formula; space group; theory; remark; result
Ba3NbO6; P1; r2SCAN and HSE06; signs depend on the cell's orientation; "piezoelectric matrix element d21 (strain-charge form) 3.6 pC/N; piezoelectric matrix element d22 (strain-charge form) -10.7 pC/N; piezoelectric matrix element d23 (strain-charge form) 5.0 pC/N; piezoelectric matrix element d24 (strain-charge form) -9.8 pC/N; piezoelectric matrix element d25 (strain-charge form) -1.3 pC/N; piezoelectric matrix element d26 (strain-charge form) -1.4 pC/N"
tetragonal BiAlNi2Hf2; I-42d; r²SCAN; signs depend on the cell's orientation; "piezoelectric matrix element d14 (strain-charge form) -1.0 pC/N; piezoelectric matrix element d36 (strain-charge form) -0.1 pC/N"
MgZnS2; Pna21; r²SCAN; signs depend on the cell's orientation; "piezoelectric matrix element d15 (strain-charge form) -7.8 pC/N; piezoelectric matrix element d24 (strain-charge form) -6.8 pC/N; piezoelectric matrix element d31 (strain-charge form) -2.8 pC/N; piezoelectric matrix element d32 (strain-charge form) -3.2 pC/N; piezoelectric matrix element d33 (strain-charge form) 5.9 pC/N"
rhombohedral Sn2Ni2NbSc; R3m; r²SCAN; signs depend on the cell's orientation; "piezoelectric matrix element d15 (strain-charge form) -2.7 pC/N; piezoelectric matrix element d22 (strain-charge form) -2.3 pC/N; piezoelectric matrix element d31 (strain-charge form) -0.6 pC/N; piezoelectric matrix element d33 (strain-charge form) 0.5 pC/N"